Task: estimate the harmonic transition-state theory on optB88-vdW//rev-vdW-DF2 result for the reaction Ti(N(CH3)2)2Cl2* → Ti(N(CH3)2)2Cl* + Cl* on Al-terminated Al3Ti(110) (remark: the same calculation in rev-vdW-DF2 missed its lab check on barriers).
Answer: log10 of the forward rate constant in s⁻¹ at 200 °C 7.8, log10 of the forward rate constant in s⁻¹ at 300 °C 8.8, log10 of the forward rate constant in s⁻¹ at 400 °C 9.4, log10 k_b (s⁻¹ per site, unit coverages) at 300 °C 8.1 and log10 γ at 300 °C, γ = reaction probability per gas-surface collision 0.0

Task: estimate the r2SCAN ΔSCF on r2SCAN+rVV10 geometries result for a Si atom (bonded to 3 H and N; one of 2 alike) of intact adsorbed trisilylamine on bare α-Al2O3(0001) (coverage 0.73 per nm²) (remark: not checked against measurements; at best metastable, as a reacted form is lower).
Answer: Si 2p3/2 core-electron binding energy shift (ΔCEBE) relative to Si attached to 3 H and N in an isolated SiH3(NSi2H6) molecule -0.84 eV, initial-state part of the Si 2p3/2 shift (relative to Si bonded to 3 H and N in gaseous SiH3(NSi2H6)) 0.07 eV and final-state (screening) part of the Si 2p3/2 shift (relative to Si bonded to 3 H and N in gaseous SiH3(NSi2H6)) -0.91 eV

Q: What does r2SCAN ΔSCF on HSE06 geometries give for an O atom (bonded to 2 Si at 1.60 to 1.63 Å with an angle of 135°; 3.4 Å from the defect's centre; 1.6 Å into the amorphous SiO2 from the interface) at a Ge dangling bond (backed by two Si and one Ge) (charge 0; spin moment 1 μB; 0.5 Å into the Si0.5Ge0.5 from the interface) in a stack of SiO2 film on a relaxed Si0.5Ge0.5(001) substrate (remark: atoms' shifts narrowly missed their lab check; one small model of the interface; the alloy is an ordered stand-in; the mean of any spin-split line)?
A: The O 1s binding energy shift relative to the average inside the defect-free amorphous SiO2 is -0.83 eV.

Task: estimate the r2SCAN + T-matrix and Boltzmann transport result for Hf_Ga in beta-Ga2O3 (C2/m, #12) (octahedral Ga site, +1 charge state, free-carrier scattering neglected, defect concentration 1×10²⁰ cm⁻³) (remark: this method missed its lab check on dopants that give free carriers).
Answer: ⟨τ_ph-def⁻¹⟩ at 1.5 THz (mass difference only) 1.5 ns⁻¹, ⟨τ_ph-def⁻¹⟩ at 2 THz (mass difference only) 8.4 ns⁻¹, ⟨τ_ph-def⁻¹⟩ at 3 THz (mass difference only) 77 ns⁻¹, ⟨τ_ph-def⁻¹⟩ at 4 THz (mass difference only) 53 ns⁻¹ and ⟨τ_ph-def⁻¹⟩ at 6 THz (mass difference only) 26 ns⁻¹

Task: estimate the ωB97M-V/SMD//B3LYP-D4 with no outer waters result for aqueous [In(C7H3NO4)(H2O)4]⁺ (pentagonal bipyramidal, singlet, ligand bound by 2 carboxyl O and 1 ring N; ligand, in any protonation state: dipicolinate).
Answer: Wiberg bond order of the In–N(ring) bond 0.33, ligand carboxyl O–In Wiberg bond order 0.31, minimum In–water Wiberg bond order 0.27 and greatest In–O_w Wiberg index among the water ligands 0.30

Task: estimate the ωB97M-V with measured sublimation enthalpies and rev-vdW-DF2's formation energy of the solid result for the reaction Ni(CO)4(g) + Al(CH3)3(g) → NiAl(s) + 3/2 C2H6(g) + 4 CO(g) (remark: this method missed its lab check).
Answer: reaction enthalpy at 298 K -1.18 eV

Task: estimate the TASK on r2SCAN geometries result for the intrinsic stacking fault (ISF) on (111) in cubic CSi (F-43m, #216) (2% biaxial compressive strain in the plane, periodic repeat of 51 Å) (remark: not checked against measurements; a shift away from the gap comes only from the repetition; not converged with the faults' spacing).
Answer: calculated bandgap narrowing 0.025 eV, ΔE_VBM (E_VBM minus that of the perfect crystal) 0.059 eV and conduction band offset relative to the perfect crystal (positive upward) 0.034 eV

Task: estimate the B2GP-PLYP-D3(BJ)//ωB97X-D3(BJ) result for the gas-phase dissociative ionization e⁻ + Se(NH2)(OiPr) → Se(NH2) + OiPr⁺ (rearranged) + 2 e⁻ (remark: not checked against measurements).
Answer: E_th (thermochemical, 0 K) 7.89 eV

Q: What does r2SCAN on HSE06 geometries give for O_N in cubic BN (F-43m, #216) (charge 0, spin 1/2, about Td symmetry, nucleus: N with 4 B at 1.56 Å, 2.92 Å from the atom with the most spin, mean of 24 alike) (remark: this charge is never the stable one; may not be the lowest state of this charge; not fully relaxed; the cell is far too small for this state; in a test radical the isotropic part was over 25% off the all-electron value)?
A: The ¹⁴N Fermi contact hyperfine constant is 1.45 MHz and the ¹⁴N anisotropic hyperfine constant b (A∥ = a + 2b) is -0.02 MHz.

Q: What does ωB97X-D3(BJ) give for gaseous AsO2Cl (name: chlorodioxoarsenic)?
A: The harmonic wavenumber of normal mode 1 of 6 in order of increasing frequency is 229 1/cm, the harmonic wavenumber of normal mode 2 of 6 in order of increasing frequency is 244 1/cm, the harmonic wavenumber of normal mode 3 of 6 in order of increasing frequency is 307 1/cm, the harmonic wavenumber of normal mode 4 of 6 in order of increasing frequency is 461 1/cm, the harmonic wavenumber of normal mode 5 of 6 in order of increasing frequency is 998 1/cm and the harmonic wavenumber of normal mode 6 of 6 in order of increasing frequency is 1111 1/cm.

Q: What does PBE0-D3(BJ)//ωB97X-D3(BJ) give for the gas-phase dissociative ionization e⁻ + Et2O → CH3CH2OCH2CH2 + H⁺ + 2 e⁻ (parent molecule: diethyl ether)?
A: The E_th (thermochemical, 0 K) is 17.81 eV.

Task: estimate the r2SCAN+rVV10 result for a polar o-phase (Pca21) HfO2 (001) layer between two grounded Si-terminated CoSi2 (001) contacts (8 cation layers, fluorite (C1) CoSi2 pseudomorphic to the film, single ferroelectric domain, abrupt junctions, P relative to centrosymmetric cubic fluorite) (remark: not checked against measurements; the electrode is strained by up to 5.6%).
Answer: P_z(mid-film structure) − P_z(cubic fluorite) at zero field 54.8 μC/cm², electric displacement field at the center of the film 54.6 μC/cm² and out-of-plane lattice strain in the center of the film relative to bulk under the same in-plane strain 0.0 %